According to HISS, TiNbRu2 (space group P4/mmm) has an electronic density of states near the Fermi level (within about 0.4 eV) of 0.479 states/eV per atom.
At the rVV10 level, a selenium-for-arsenic substitution (SeAs) in rhombohedral AsP3 (space group No. 160) (1 out of 16) shows a lattice parameter a of 3.446 Å, a c of 25.95 Å, an avg. dopant–NN distance (3 neighbors) of 2.411 Å and a relative change in mean atomic volume of 1.081 %.
According to LDA, neutral antisite lead on the sulfur sublattice (PbS) (next to 3 Bi and 3 Pb) in trigonal Pb2Bi2S3Po2 (space group No. 164) (simulation box of 36 atoms) (remark: doubtful: the moment doesn't fit the electron count, so bands are partly filled on this k-mesh) has a calculated electronic gap between occupied and empty levels of 0.000 eV.
According to rVV10, a bismuth-for-silicon substitution (BiSi) in orthorhombic SiS2 (1 out of 16) has a net spin magnetization integrated over the cell of 1 μ_B and a largest single-site spin moment (m_max) of 0.134 μ_B.
According to MS-B86bl, orthorhombic Pd2Bi(110) surface (space group No. 36) (film thickness 10.1 Å) (remark: doubtful: it includes the strain energy of another functional's geometry) has a specific surface energy of 0.51 J m-2.
According to PBEsol, tetragonal NdSbTe(001) surface (space group No. 129) (film thickness 9.2 Å) has a work function φ of 5.02 eV.
At the HSE06 level, orthorhombic KGa(001) surface (space group No. 62) (film thickness 12.7 Å) (remark: doubtful: it includes the strain energy of another functional's geometry) shows a specific surface energy of 0.32 J m-2.
At the PBEsol level, the (11-20) surface of ScTlGeCl6 (space group P312) (6.7 Å film) shows an electron affinity of 3.63 eV.
At the HSE06 level, the (11-20) surface of Cd3Hg2S2Te3 (space group R3m) (4.4 Å film) shows an electron affinity of 3.45 eV.
At the HSEsol+SOC level, a (0001)-oriented film of Ni2AgIn2 (with a thickness of about 10 Å, orientation given in the ordered crystal's own axes) shows an electronic density of states near the Fermi level (within about 0.2 eV) of 0.413 states/eV per atom.
According to r2SCAN, monoclinic Bi2Sb2As3P (space group No. 8) has a volume of 27.2 Å3/atom.
According to HSE06, LaCoC (space group P42/mmc) has an electronic density of states near the Fermi level (within about 0.4 eV) of 0.402 states/eV per atom.
According to r2SCAN+D3(BJ), an antimony-for-tellurium substitution (SbTe) (next to 1 Hg and 3 Zn) in monoclinic HgZnSTe (space group No. 3) (dopant: Sb, 16.7%) has a calculated largest spacing between adjacent energy levels near the Fermi level of 0.789 eV and a calculated electronic gap between occupied and empty levels of 0.000 eV.
At the BLYP+D3(BJ) level, CsLiTeBr2Cl4 (space group C2) shows an electron band mass of 1.36 m0.
At the PBEsol level, the (010) surface of TiSn2 (space group Fddd) (9.7 Å film) shows an electronic density of states near the Fermi level (within about 0.2 eV) of 0.819 states/eV per atom.
At the r2SCAN+rVV10 level, an iodine-for-selenium substitution (ISe) (site 2 of 3) in trigonal InGa3TeSe3 (space group No. 156) (1 out of 12) (remark: doubtful: it includes the strain energy of another functional's geometry) shows a ΔE_sub of 1.25 eV.
At the PBEsol level, a gallium-for-zinc substitution (GaZn) in monoclinic Zr3Pd3Zn2Al (space group No. 8) (1 out of 12) shows a ΔE_sub of -0.63 eV.
At the PBEsol level, hexagonal SrPt3Si2(10-10) surface (space group No. 194) (film thickness 3.6 Å) shows a specific surface energy of 1.64 J m-2.
At the PBEsol+D3(BJ) level, a neutral potassium vacancy (VK) in tetragonal RbKMgH4 (space group No. 107) (63-atom supercell, referenced to the pure elements) (remark: doubtful: it includes the strain energy of another functional's geometry) shows a ΔEf of 3.53 eV.
According to PBEsol, the (110) surface of Rb2TcCl2I4 (space group C2/m) (12.2 Å film) has a calculated band gap of 0.00 eV.
According to r2SCAN+D3(BJ), trigonal Bi5SbTe9 (space group No. 156) has a lattice parameter a of 4.375 Å and a c of 31.36 Å.
According to r2SCAN+rVV10, a cadmium-for-indium substitution (CdIn) in hexagonal Mg2RuIn (space group No. 194) (1 out of 8) has an electronic density of states near the Fermi level (within about 0.4 eV) of 0.501 states/eV per atom.
At the rVV10 level, a 2D slab of trigonal InSbSSe2 (space group No. 156) (number of layers: 1) shows a formation energy per atom of -0.35 eV per atom.
At the PET-OMat-S (machine-learned potential) level, trigonal SrCaZn2Si2(11-20) surface (space group No. 164) (film thickness 6.3 Å) shows a specific surface energy of 1.01 J m-2.